galenobismutite (PbBi2S4) | HSE (remark: it relaxed far from the starting structure) | theoretical least direct gap: 1.76 eV
orthorhombic germanium(IV) sulfide (Fdd2, no. 43) | B3LYP (remark: it relaxed far from the starting structure) | theoretical least direct gap: 3.57 eV
Ba6SbB3S12 (P21/c), on the r2SCAN+rVV10 structure | HSE | theoretical least direct gap: 3.38 eV
Bi2I4O13 (P212121, no. 19), at the r2SCAN geometry | G0W0@HSE06 | theoretical least direct gap: 5.42 eV